DFT results

r2SCAN+rVV10 predicts that Tl2PaSb2S6 (space group C2/m) has a formation energy from the elements of -0.77 eV atom⁻¹.
DFT-r2SCAN predicts that Ba2IrO5 (space group Pnma) has a B/G of 1.85, a longitudinal elastic wave velocity (vl) of 4.53 km s⁻¹, a speed of sound (transverse waves) of 2.54 km s⁻¹, an average sound velocity of 2.82 km s⁻¹, a θD of 340 K and a lower limit of lattice thermal conductivity of 0.88 W m-1 K-1.
r2SCAN+rVV10 gives C8H12CaN2O8 (space group P21/c) an effective electron mass in the b direction of 2.2 m0 and a conduction-band effective mass along a of 3.0 m0.
DFT-r2SCAN predicts that Fe2Pd3Cu (space group P4/mmm) (remark: metallic, and in good metals electrons carry most of the heat) has a B/G of 2.96, a longitudinal elastic wave velocity (vl) of 5.02 km s⁻¹, a speed of sound (transverse waves) of 2.42 km s⁻¹, an average sound velocity of 2.72 km s⁻¹, a θD of 340 K and a lower limit of lattice thermal conductivity of 0.96 W m-1 K-1.
DFT-r2SCAN gives TbNi10Si2 (space group P4/nmm) a σ_abs/V for a small spherical nanoparticle in water at λ = 400–700 nm of 15 μm²/μm³ and a σ_abs/V for a small spherical nanoparticle in water at λ = 700–1350 nm of 4.5 μm²/μm³.
DFT-r2SCAN predicts that orthorhombic BaGeO3 has an electron effective mass mn* (density of states) of 0.43 m0, a conduction band effective density of states Nc at 300 K of 7.1e+18 cm^-3, an energy separation to the next conduction band of 0.91 eV, an effective mass (holes) of 6.1 m0, a m*_DOS,h of 11 m0 and an effective density of states in the valence band at 300 K of 9.1e+20 cm^-3.
DFT-r2SCAN gives ScCoPdAl (space group F-43m) a bare conduction-electron plasma energy Ep of 4.08 eV, an energy of the lowest-lying plasmon of 15.01 eV, a plasmonic figure of merit −ε′/ε″ at 633 nm of 0.04, a percentage of solar radiation absorbed by an opaque slab of 45 %, a daylight transmittance of a 10 nm film of 29 % and an average interband ε₂ between 800 and 2500 nm of 27.
DFT-r2SCAN predicts that Cr2MnRu (space group P4mm) has a second-order elastic constant C11 of 236 GPa, a second-order elastic constant C12 of 90.4 GPa, a second-order elastic constant C13 of 88.5 GPa, a second-order elastic constant C33 of 210 GPa, a second-order elastic constant C44 of 111 GPa and a second-order elastic constant C66 of 112 GPa.
DFT-r2SCAN gives Sr2Rh3Sb (space group P63/mmc) a second-order elastic constant C11 of 172 GPa, a second-order elastic constant C12 of 65.1 GPa, a second-order elastic constant C13 of 71.1 GPa, a second-order elastic constant C33 of 168 GPa and a second-order elastic constant C44 of 26.6 GPa.
r2SCAN + spin-orbit coupling predicts that C14H14Br2N4Pb (space group P2/c) has a SOC-induced valence-band spin splitting of 0.00 meV, a coefficient α of the SOC-induced valence-band spin splitting of 0.00 eV Å, a conduction band spin-splitting energy of 0.00 meV and a spin-splitting coefficient α for conduction electrons of 0.00 eV Å.
DFT-r2SCAN gives BaNiGa3 (space group Cmcm) an absolute value of eQV_zz/h at the nickel nucleus of 1.60 MHz and a frequency of the uppermost Ni NQR line of 0.846 MHz.
r2SCAN+rVV10 gives LiNpSbS4 (space group Imma) a lithium electric field gradient (Vzz) of 0.011 ×10²¹ V/m², an asymmetry parameter η of the Li EFG tensor of 0.71, an absolute value of eQV_zz/h at the lithium nucleus of 0.011 MHz, a frequency of the uppermost Li NQR line of 0.006 MHz, an antimony electric field gradient (Vzz) of -3.77 ×10²¹ V/m² and an asymmetry parameter η of the Sb EFG tensor of 0.96.
r2SCAN+rVV10 gives Ba5Sn2P6 (space group Pbam) a tin electric field gradient (Vzz) of -7.26 ×10²¹ V/m² and an asymmetry parameter η of the Sn EFG tensor of 0.58.
r2SCAN+U predicts that Mn2Si2O7 (space group C2/m) has a formation energy from the elements of -2.57 eV atom⁻¹.
DFT-r2SCAN gives Rh2PtZn3 (space group P4/mmm) a R(450 nm) of 53 %, a R(550 nm) of 56 %, a R(633 nm) of 55 % and a R(650 nm) of 55 %.
DFT-HSE06 gives FrNaAg2Po2 (space group P-3m1) a calculated direct band gap of 0.47 eV and a calculated energy gap including spin-orbit interaction of 0.00 eV.